First-principles data

Crystal & System & Method & Remark & Nuclear quadrupole coupling constant C_Q of ¹⁷O [MHz] & Asymmetry parameter η of the electric field gradient tensor \\
\hline
amorphous In-Ga-Zn oxide (In:Ga:Zn = 3:1:2) & O atom (bonded to 2 In and 2 Zn; 2.63 Å from the defect) at an O vacancy (charge 0; the missing O was bonded to 2 In, 1 Ga and 1 Zn; nearest metals Ga at 1.5 Å, In at 1.9 Å, Zn at 2.0 Å, In at 2.6 Å and Ga at 3.0 Å) & DFT-r2SCAN & such values missed their lab check; a learned potential made the glass & 2.91 & 0.47 \\